Calculated properties

At the r2SCAN+D4 level, Al2SeS in P-6m2, #187 (remark: doubtful) shows an electron effective mass of 0.76 m_e.

According to DFT-r2SCAN, Li6MoO6 in R-3 has a volume of 9.7 Å³/atom.